Computed values

r2SCAN+rVV10 predicts that the reaction Ge (adatom) + Ga (top layer) → Ge (top layer) + Ga (adatom) (incorporation of an adatom) on clean GaN (11-20) facet (1.14 nm² surface cell) has a Bader charge of the Ge atom (as an adatom) of 0.41 e and a Bader charge of the Ge atom (in the top layer) of 1.31 e. r2SCAN+rVV10 gives germanium at the selenium position in 2H-tungsten(IV) selenide (remark: this charge state isn't settled) a Bader charge on Ge for defect charge state q = 0 of -0.02 e. r2SCAN gives germanium at the titanium position in cubic strontium titanium trioxide in #221 (remark: this charge state isn't settled) a Bader charge on Ge for defect charge state q = +2 of 2.58 e. r2SCAN+rVV10 gives Ge on Zn's site in ZnTe in F-43m a Bader charge on Ge for defect charge state q = +2 of 0.50 e, a Bader charge on Ge for defect charge state q = +1 of 0.46 e, a Bader charge on Ge for defect charge state q = 0 of 0.45 e and a Bader charge on Ge for defect charge state q = -2 of 0.18 e. r2SCAN gives germanium at the indium position in bixbyite diindium trioxide in #206 (Wyckoff 8a site, 6-fold coordinated by O, mean neighbour distance 2.18 Å) a Bader charge on Ge for defect charge state q = +1 of 2.48 e. r2SCAN predicts that germanium at the sulfur position in hawleyite (cadmium monosulfide) (remark: this charge state isn't settled) has a Bader charge on Ge for defect charge state q = +1 of 0.07 e. r2SCAN+rVV10 gives Ge on Mo's site in 2H-MoSe2 in P63/mmc a Bader charge on Ge for defect charge state q = +1 of 0.92 e, a Bader charge on Ge for defect charge state q = 0 of 0.94 e, a Bader charge on Ge for defect charge state q = -1 of 0.94 e and a Bader charge on Ge for defect charge state q = -2 of 0.94 e. r2SCAN predicts that germanium at the gallium position in alpha-gallium sesquioxide has a Bader charge on Ge for defect charge state q = +1 of 2.52 e. r2SCAN predicts that germanium at the calcium position in alpha-calcium difluoride has a Bader charge on Ge for defect charge state q = +2 of 2.81 e, a Bader charge on Ge for defect charge state q = 0 of 1.56 e, a Bader charge on Ge for defect charge state q = -1 of 0.87 e, a Bader charge on Ge for defect charge state q = -2 of 0.20 e, a Bader charge on Ge for defect charge state q = -3 of -0.54 e and a Bader charge on Ge for defect charge state q = -4 of -1.14 e. r2SCAN gives Ge on Cu's site in Cu2O in Pn-3m a Bader charge on Ge for defect charge state q = +1 of 0.90 e and a Bader charge on Ge for defect charge state q = -1 of 0.94 e.